Computed values

gaseous RhF (name: rhodium monofluoride) was studied in PBE0-D3(BJ)//ωB97X-D3(BJ) (remark: not checked against measurements), where its vertical ionization energy equals 9.19 eV, its IE_ad equals 9.06 eV and its vertical electron affinity equals 1.19 eV.
Within r²SCAN-D4//ωB97X-D3(BJ), gaseous Mo(NH2)4 (name: tetraamidomolybdenum) (remark: not checked against measurements) is found to have a vertical ionization energy of 5.58 eV and an IE_ad of 5.50 eV.
Within B2GP-PLYP-D3(BJ)//ωB97X-D3(BJ), gaseous RhCl4 (name: rhodium tetrachloride) (remark: not checked against measurements) is found to have a vertical ionization energy of 9.80 eV, an IE_ad of 9.52 eV, a vertical electron affinity of 3.90 eV, an adiabatic electron affinity (EA_a) of 4.48 eV and a VDE (anion) of 4.89 eV.
gaseous GaMe(NHMe) (name: methyl(methylamido)gallium) was studied in CCSD(T)//ωB97X-D3(BJ) (remark: not checked against measurements), where its vertical ionization energy equals 7.34 eV, its IE_ad equals 6.20 eV, its vertical electron affinity equals 0.79 eV, its adiabatic electron affinity (EA_a) equals 1.25 eV and its VDE (anion) equals 1.57 eV.
Within r²SCAN-D4//ωB97X-D3(BJ), gaseous BF3(OH2) (name: aquatrifluoroboron) (remark: not checked against measurements) is found to have a vertical ionization energy of 13.06 eV, an adiabatic IE to a weakly bound cationic complex of fragments of 11.97 eV and an EA_ad (anion is a loosely bound fragment complex) of 0.14 eV.
Within CCSD(T)//ωB97X-D3(BJ), gaseous InCl3(OH2) (name: aquatrichloroindium) (remark: not checked against measurements) is found to have a vertical ionization energy of 11.43 eV, an IE_ad of 10.42 eV, a vertical electron affinity of 0.56 eV, an EA_ad (anion is a loosely bound fragment complex) of 1.99 eV and a VDE (fragmented anion, loosely held together) of 3.85 eV.
Within B2GP-PLYP-D3(BJ)//ωB97X-D3(BJ), gaseous AuMe(PH3) (name: methyl(phosphine)gold) (remark: not checked against measurements) is found to have a vertical ionization energy of 8.78 eV and an IE_ad of 8.41 eV.
gaseous MoO2(Me-amd) (name: (N,N'-dimethylacetamidinato)dioxomolybdenum) was studied in PBE0-D3(BJ)//ωB97X-D3(BJ) (remark: not checked against measurements), where its vertical ionization energy equals 7.66 eV, its IE_ad equals 7.26 eV, its vertical electron affinity equals 0.60 eV, its adiabatic electron affinity (EA_a) equals 0.96 eV and its VDE (anion) equals 1.26 eV.
Within r²SCAN-D4//ωB97X-D3(BJ), gaseous InMe(SMe) (name: (methanethiolato)(methyl)indium) (remark: not checked against measurements) is found to have a vertical ionization energy of 7.25 eV, an IE_ad of 6.40 eV, a vertical electron affinity of 1.25 eV, an adiabatic electron affinity (EA_a) of 1.75 eV and a VDE (anion) of 1.95 eV.
Within B2GP-PLYP-D3(BJ)//ωB97X-D3(BJ), gaseous Rh(O)H (name: hydridooxorhodium) (remark: not checked against measurements) is found to have a vertical ionization energy of 9.58 eV, an IE_ad of 9.46 eV and a vertical electron affinity of 1.63 eV.
Within r²SCAN-D4//ωB97X-D3(BJ), gaseous GaBr3(C2H4) (name: tribromo(ethylene)gallium) (remark: not checked against measurements) is found to have a vertical ionization energy of 9.65 eV, an IE_ad of 9.42 eV, a vertical electron affinity of 0.46 eV, an adiabatic electron affinity (EA_a) of 2.32 eV and a VDE (anion) of 3.43 eV.
gaseous MoH5 (name: molybdenum pentahydride) was studied in B2GP-PLYP-D3(BJ)//ωB97X-D3(BJ) (remark: not checked against measurements), where its vertical ionization energy equals 9.00 eV, its adiabatic ionization energy (rearranged cation) equals 7.42 eV, its vertical electron affinity equals 0.81 eV, its adiabatic electron affinity (EA_a) equals 1.46 eV and its VDE (anion) equals 2.52 eV.
gaseous InH2(SMe) (name: dihydrido(methanethiolato)indium) was studied in ωB97M-V//ωB97X-D3(BJ) (remark: not checked against measurements), where its vertical ionization energy equals 8.96 eV, its IE_ad equals 8.47 eV, its vertical electron affinity equals 0.09 eV, its adiabatic electron affinity (EA_a) equals 0.72 eV and its VDE (anion) equals 1.52 eV.
Within ωB97M-V//ωB97X-D3(BJ), gaseous WSF4 (name: tetrafluorosulfidotungsten) (remark: not checked against measurements) is found to have a vertical ionization energy of 11.67 eV, an IE_ad of 11.03 eV, a vertical electron affinity of 2.02 eV, an adiabatic electron affinity (EA_a) of 2.46 eV and a VDE (anion) of 3.00 eV.
gaseous RhH3 (name: rhodium trihydride) was studied in B2GP-PLYP-D3(BJ)//ωB97X-D3(BJ) (remark: not checked against measurements), where its vertical ionization energy equals 9.44 eV, its adiabatic ionization energy (rearranged cation) equals 8.60 eV, its vertical electron affinity equals 0.10 eV, its adiabatic electron affinity (EA_a) equals 0.32 eV and its VDE (anion) equals 2.83 eV.
gaseous Pt(MeCp) (name: (methylcyclopentadienyl)platinum) was studied in ωB97M-V//ωB97X-D3(BJ) (remark: not checked against measurements), where its vertical ionization energy equals 7.03 eV, its vertical electron affinity equals 1.19 eV and its adiabatic EA (anion rearranges during geometry optimization) equals 1.44 eV.
gaseous Ga(OiPr) (name: isopropoxogallium) was studied in B2GP-PLYP-D3(BJ)//ωB97X-D3(BJ) (remark: not checked against measurements), where its vertical ionization energy equals 9.14 eV and its IE_ad equals 8.87 eV.
gaseous Ti(SiH3)(OMe)3 (name: trimethoxo(silyl)titanium) was studied in B2GP-PLYP-D3(BJ)//ωB97X-D3(BJ) (remark: not checked against measurements), where its vertical ionization energy equals 8.31 eV, its adiabatic ionization energy (rearranged cation) equals 6.30 eV, its adiabatic electron affinity (EA_a) equals 0.61 eV and its VDE (anion) equals 1.44 eV.
Within CCSD(T)//ωB97X-D3(BJ), gaseous RuCl2(CO)2 (name: dicarbonyldichlororuthenium) (remark: not checked against measurements) is found to have a vertical ionization energy of 9.63 eV, a vertical electron affinity of 2.10 eV, an adiabatic electron affinity (EA_a) of 3.29 eV and a VDE (anion) of 4.67 eV.
gaseous Si(CF3)3 (name: tris(trifluoromethyl)silicon) was studied in PBE0-D3(BJ)//ωB97X-D3(BJ) (remark: not checked against measurements), where its vertical ionization energy equals 10.34 eV, its adiabatic ionization energy (rearranged cation) equals 6.70 eV, its vertical electron affinity equals 2.64 eV and its VDE (anion) equals 4.13 eV.
gaseous TeH(SH) (name: hydrido(sulfanyl)tellurium) was studied in CCSD(T)//ωB97X-D3(BJ) (remark: not checked against measurements), where its vertical ionization energy equals 8.89 eV, its IE_ad equals 8.44 eV, its vertical electron affinity equals 0.08 eV, its adiabatic electron affinity (EA_a) equals 1.03 eV and its VDE (anion) equals 1.81 eV.
Within PBE0-D3(BJ)//ωB97X-D3(BJ), gaseous SF2 (name: sulfur difluoride) (remark: not checked against measurements) is found to have a vertical ionization energy of 10.16 eV and a VDE (anion) of 3.12 eV.
Within r²SCAN-D4//ωB97X-D3(BJ), gaseous Ni(NH2)2 (name: diamidonickel) (remark: not checked against measurements) is found to have a vertical ionization energy of 8.05 eV and a vertical electron affinity of 1.06 eV.
Within r²SCAN-D4//ωB97X-D3(BJ), gaseous NBr2 (name: nitrogen dibromide) (remark: not checked against measurements) is found to have a vertical ionization energy of 9.64 eV, an IE_ad of 9.57 eV, a vertical electron affinity of 1.61 eV, an EA_ad (anion is a loosely bound fragment complex) of 2.33 eV and a VDE (fragmented anion, loosely held together) of 3.94 eV.